First-principles data

## orthorhombic WCoCuAl [Pmm2]
DFT (r2SCAN) results
density of states within about 0.2 eV of the Fermi level: 0.500 states/eV per atom
mean Fermi velocity: 4.033 10⁵ m/s

## monoclinic K4Sb3Br3 [Cm]
DFT (PBEsol) results
density of states within about 0.2 eV of the Fermi level: 0.365 states/eV per atom

## ZrRu3C [Pm-3m], at 4 GPa
DFT (PBE) results
density of states within about 0.2 eV of the Fermi level: 0.287 states/eV per atom

## trigonal AuCrS2 [P-3m1]
RPBE results
remark: doubtful
density of states within about 0.2 eV of the Fermi level: 0.126 states/eV per atom
spin polarisation near the Fermi level: 68.71 %

## rock salt scandium antimonide [Fm-3m]
rev-vdW-DF2 results
density of states within about 0.2 eV of the Fermi level: 0.178 states/eV per atom
mean Fermi velocity: 6.555 10⁵ m/s

## CaAgCoAs2 [I-4m2], -2.25% biaxial strain in the (110) plane
DFT (PBE) results
remark: not the ground state
density of states within about 0.2 eV of the Fermi level: 0.640 states/eV per atom
spin polarisation near the Fermi level: -50.13 %
largest spin moment on one atom: 1.083 μB

## tetragonal La2FeAlO6 [P4/mmm]
DFT (PBE) results
density of states within about 0.2 eV of the Fermi level: 0.269 states/eV per atom
spin polarisation near the Fermi level: -56.45 %
largest spin moment on one atom: 2.116 μB

## orthorhombic BaSrRu2O6 [Imm2], pressurized to 20 GPa
DFT (PBEsol) results
density of states within about 0.2 eV of the Fermi level: 0.633 states/eV per atom
spin polarisation near the Fermi level: 6.11 %
largest spin moment on one atom: 0.617 μB

## trigonal ZrTe2 (zirconium ditelluride) [P-3m1]
PBE+D3(BJ) results
density of states within about 0.2 eV of the Fermi level: 0.337 states/eV per atom
mean Fermi velocity: 5.360 10⁵ m/s
Drude plasma energy (mean over directions): 3.168 eV
Drude plasma energy (in the basal plane): 3.561 eV
Drude plasma energy (along c): 2.181 eV
resistivity times mean free path, ρλ (mean over directions): 28.03 10⁻¹⁶ Ω m²

## tetragonal RhPt [P4/mmm], (110)-plane biaxial strain: +1.6%, cell clamped out of plane
PBEsol+SOC results
density of states within about 0.2 eV of the Fermi level: 1.654 states/eV per atom

## orthorhombic TiTaCu6 [Pmm2]
DFT (PBEsol) results
density of states within about 0.2 eV of the Fermi level: 0.478 states/eV per atom

## rhombohedral Li3Ti2Ir3B [R3m], constrained to the Li3Zr2Ir3B lattice
DFT (LDA) results
density of states within about 0.2 eV of the Fermi level: 0.719 states/eV per atom
largest spin moment on one atom: 0.003 μB

## orthorhombic NbWB2 [Amm2]
DFT (LDA) results
density of states within about 0.2 eV of the Fermi level: 0.364 states/eV per atom
mean Fermi velocity: 6.014 10⁵ m/s

## Fe [Fm-3m]
AM05 results
remark: doubtful
density of states within about 0.2 eV of the Fermi level: 1.577 states/eV per atom
mean Fermi velocity: 3.812 10⁵ m/s

## tetragonal Mn4CoNi5 [P4/mmm]
DFT (PBE) results
density of states within about 0.2 eV of the Fermi level: 0.906 states/eV per atom
spin polarisation near the Fermi level: -67.13 %
largest spin moment on one atom: 3.555 μB

## LaYCu2Sb4 [P4mm]
r2SCAN+rVV10 results
density of states within about 0.2 eV of the Fermi level: 0.282 states/eV per atom

## hexagonal KBiO2 [P63/mmc]
WC results
remark: doubtful
density of states within about 0.2 eV of the Fermi level: 0.073 states/eV per atom

## trigonal PbSnBi2 [P3m1]
DFT (LDA) results
density of states within about 0.2 eV of the Fermi level: 0.296 states/eV per atom

## orthorhombic NbMoN2 [Pmm2], biaxially strained by -1.2% in the (001) plane
DFT (PBEsol) results
density of states within about 0.2 eV of the Fermi level: 0.373 states/eV per atom
energy relative to the unstrained cell: 7.953 meV/atom
mean in-plane stress, positive in tension: -10.04 GPa

## tetragonal Hf2ZrTi2N5 [I4/mmm]
DFT (PBEsol) results
density of states within about 0.2 eV of the Fermi level: 0.393 states/eV per atom

## ZrPtAl2 [Pmma]
DFT (PBEsol) results
density of states within about 0.2 eV of the Fermi level: 0.507 states/eV per atom

## cubic Li2AuGa [F-43m]
WC results
density of states within about 0.2 eV of the Fermi level: 0.296 states/eV per atom
mean Fermi velocity: 10.33 10⁵ m/s

## monoclinic Ti2V2Si3Pd [Pm], under uniaxial strain of +2% in the [001] direction
AM05 results
density of states within about 0.2 eV of the Fermi level: 0.727 states/eV per atom

## tetragonal Hg3ZnS2Se2 [I4/mmm], constrained to the Cd3ZnS2Se2 lattice
DFT (PBE) results
density of states within about 0.2 eV of the Fermi level: 0.341 states/eV per atom